Hf₂TiSe₄S₂ (#12) by vdW-DF3-opt2 (remark: doubtful: it includes the strain energy of another functional's geometry) => formation energy -1.4 eV per atom
K₂Sn₂Se₅S (#1) by GGA-PBEsol => formation energy -0.6 eV per atom
Zn₅GaSn (#123) by r2SCAN+SOC => formation energy 0.2 eV per atom
Ba₅SrO₂Se₄ (#12) by BEEF-vdW => formation energy -2.2 eV per atom
BaCu₂Si (#166) by LDA => formation energy -0.3 eV per atom
Mg3SSeTe (Imm2) by PET-OMat-S (machine-learned potential) => formation energy -1.2 eV per atom
BaLi₂Se₂ (#139) by WC => formation energy -1.6 eV per atom
MoTi₂SiC₄ (#156) by LDA (remark: doubtful: it includes the strain energy of another functional's geometry) => formation energy 0.1 eV per atom
ScZrZn2 (Fm-3m) by GGA-PBEsol => formation energy -0.3 eV per atom
TaMoSi₂P₂ (#99) by r²SCAN => formation energy -0.5 eV per atom
NbWMo (#156) by HSE => formation energy -0.1 eV per atom
TlMgZnBO₃Br₂ (#146) by HSE => formation energy -1.9 eV per atom
Sn₅GeSe₆ (#12) by optB88-vdW (remark: doubtful: it includes the strain energy of another functional's geometry) => formation energy -0.5 eV per atom
AlB2-type ZrB2 (P6/mmm) by RPA@r2SCAN => formation energy -1.1 eV per atom; vs expt.: formation enthalpy -76 kcal/mol, or -1.1 eV/atom
Ti₃WIr₂ (#123) by HSE (remark: doubtful: it includes the strain energy of another functional's geometry) => formation energy -0.7 eV per atom
Pb₃SnSe₂Te₂ (#160) by GGA-PBEsol => formation energy -0.4 eV per atom
LiGeNO (#59) by HSE => formation energy -1.0 eV per atom
SrSWO₆ (#143) by rMS-RPBEl => formation energy -1.9 eV per atom
ScAgCuAl (#216) by HSE => formation energy -0.4 eV per atom
Pb4SSe2Te (P2/m) by GGA-PBEsol => formation energy -0.5 eV per atom
SnGe₃STe₃ (#6) by GGA-PBEsol => formation energy -0.2 eV per atom
Cu2HgSnS3Te (Cm) by r2SCAN+SOC => formation energy -0.3 eV per atom
Nb₄C₃N (#65) by TM => formation energy -0.8 eV per atom
Ba2STe (R3m) by LDA => formation energy -1.6 eV per atom